Computed values

Ca<sub>3</sub>ScHf<sub>2</sub>P<sub>6</sub> [No. 12] | DFT (r2SCAN) | Drude plasma frequency 2.74 eV | root-mean-square Fermi velocity 5.29 ×10⁵ m/s | electrical resistivity times electron MFP 36.4 ×10⁻¹⁶ Ω m² | smallest principal plasma frequency 2.10 eV | max. plasma freq. 3.01 eV | product of resistivity and electron mean free path along the most favourable axis 29.9 ×10⁻¹⁶ Ω m²
Y4Ir3 [R-3m] | DFT (r2SCAN) | Drude plasma frequency 3.66 eV | root-mean-square Fermi velocity 4.97 ×10⁵ m/s | electrical resistivity times electron MFP 18.8 ×10⁻¹⁶ Ω m² | smallest principal plasma frequency 3.54 eV | max. plasma freq. 3.72 eV | product of resistivity and electron mean free path along the most favourable axis 18.2 ×10⁻¹⁶ Ω m²
Ti<sub>3</sub>VZn<sub>2</sub> [No. 123] | DFT (r2SCAN) | Drude plasma frequency 1.78 eV | root-mean-square Fermi velocity 1.92 ×10⁵ m/s | electrical resistivity times electron MFP 32.0 ×10⁻¹⁶ Ω m² | smallest principal plasma frequency 1.28 eV | max. plasma freq. 1.98 eV | product of resistivity and electron mean free path along the most favourable axis 26.1 ×10⁻¹⁶ Ω m²
Mg<sub>2</sub>Pd<sub>6</sub>B [No. 123] | DFT (r2SCAN) | Drude plasma frequency 4.37 eV | root-mean-square Fermi velocity 5.90 ×10⁵ m/s | electrical resistivity times electron MFP 16.7 ×10⁻¹⁶ Ω m² | smallest principal plasma frequency 3.93 eV | max. plasma freq. 5.13 eV | product of resistivity and electron mean free path along the most favourable axis 12.2 ×10⁻¹⁶ Ω m²
Sc<sub>3</sub>AgC [No. 221] | DFT (r2SCAN) | Drude plasma frequency 2.83 eV | root-mean-square Fermi velocity 3.13 ×10⁵ m/s | electrical resistivity times electron MFP 20.8 ×10⁻¹⁶ Ω m² | spin polarization of the current -58 %
Sr8Bi5As [I-4] | r2SCAN+rVV10 | Drude plasma frequency 1.69 eV | root-mean-square Fermi velocity 2.18 ×10⁵ m/s | electrical resistivity times electron MFP 43.1 ×10⁻¹⁶ Ω m² | smallest principal plasma frequency 1.64 eV | max. plasma freq. 1.71 eV | product of resistivity and electron mean free path along the most favourable axis 40.9 ×10⁻¹⁶ Ω m²
Ba<sub>3</sub>Ag<sub>2</sub>Si<sub>4</sub> [No. 12] | DFT (r2SCAN) | Drude plasma frequency 2.53 eV | root-mean-square Fermi velocity 3.55 ×10⁵ m/s | electrical resistivity times electron MFP 33.0 ×10⁻¹⁶ Ω m² | smallest principal plasma frequency 1.15 eV | max. plasma freq. 3.74 eV | product of resistivity and electron mean free path along the most favourable axis 18.5 ×10⁻¹⁶ Ω m²
Ca5Pt2 [C2/c] | DFT (r2SCAN) | Drude plasma frequency 2.61 eV | root-mean-square Fermi velocity 3.71 ×10⁵ m/s | electrical resistivity times electron MFP 28.7 ×10⁻¹⁶ Ω m² | smallest principal plasma frequency 2.17 eV | max. plasma freq. 2.95 eV | product of resistivity and electron mean free path along the most favourable axis 23.9 ×10⁻¹⁶ Ω m²